Computed values

Compound & Space group & Case & Functional & Remark & Result \\
\hline
Zr4CN3 & R-3m, rhombohedral & point defect O_N (site 2 of 2), O doping level: 8.33% & AM05 & doubtful: the k-mesh, or the interpolation on it, may be too coarse & density of states N(E) averaged over approximately EF ± 0.4 eV 0.288 states/eV per atom \\
Li4AgInSn2 & R-3m & - & PBEsol & - & density of states N(E) averaged over approximately EF ± 0.4 eV 0.278 states/eV per atom \\
Al5Ni3CoRu & Amm2, orthorhombic & - & PBE & - & density of states N(E) averaged over approximately EF ± 0.4 eV 0.452 states/eV per atom; spin polarisation in the vicinity of the Fermi level -1.46 %; largest local magnetic moment (spin contribution) 0.634 μ_B \\
SnPd2Li & Fm-3m, cubic & - & AM05 & - & density of states N(E) averaged over approximately EF ± 0.4 eV 0.409 states/eV per atom \\
ReMo3S8 & Pmm2, orthorhombic & point defect Cl_S (site 4 of 4), substitution level 1/16 & LDA & doubtful & density of states N(E) averaged over approximately EF ± 0.4 eV 0.353 states/eV per atom \\
NbWSe4 & P-6m2 & - & PBE+D3(BJ) & - & density of states N(E) averaged over approximately EF ± 0.4 eV 0.398 states/eV per atom \\
In3AlSb3As & Pmmm & Cd substituting for In (site 2 of 2), 5.56% Cd & PBE & - & density of states N(E) averaged over approximately EF ± 0.4 eV 0.498 states/eV per atom \\
Ni3Pt3CoMn & P4mm, tetragonal & - & PW91 & - & density of states N(E) averaged over approximately EF ± 0.4 eV 1.178 states/eV per atom; spin polarisation in the vicinity of the Fermi level -33.78 %; largest local magnetic moment (spin contribution) 3.373 μ_B \\
HfWSTe3 & P3m1, trigonal & - & optB88-vdW & - & density of states N(E) averaged over approximately EF ± 0.4 eV 0.398 states/eV per atom \\
Au3La2Sb & Pmm2, orthorhombic & ε_biaxial = +1%, strain plane (001) in the ordered-cell basis & WC & - & density of states N(E) averaged over approximately EF ± 0.4 eV 0.578 states/eV per atom \\
Zr2CN & R-3m, rhombohedral & point defect O_C, substitution level 1/7 & PBE & - & density of states N(E) averaged over approximately EF ± 0.4 eV 0.251 states/eV per atom \\
Rh3Hf3Si2Ge & P-6, hexagonal & - & r²SCAN & - & density of states N(E) averaged over approximately EF ± 0.4 eV 0.521 states/eV per atom \\
Zr2SeTe3 & P3m1, trigonal & - & r²SCAN & - & density of states N(E) averaged over approximately EF ± 0.4 eV 0.295 states/eV per atom \\
palladium silicide & P-62m, hexagonal & point defect Al_Si (site 2 of 2), Al doping level: 11.1% & r²SCAN & - & density of states N(E) averaged over approximately EF ± 0.4 eV 0.229 states/eV per atom \\
TiHfGeSi3 & C2, monoclinic & neutral point defect Hf_Ge, 36 atoms per supercell & PBE & - & density of states N(E) averaged over approximately EF ± 0.4 eV 0.390 states/eV per atom \\
lithium aluminide & R-3m, rhombohedral & point defect Mg_Li, doped with 25% magnesium and biaxially strained by +2% in the (111) plane & PBEsol & - & density of states N(E) averaged over approximately EF ± 0.4 eV 0.323 states/eV per atom \\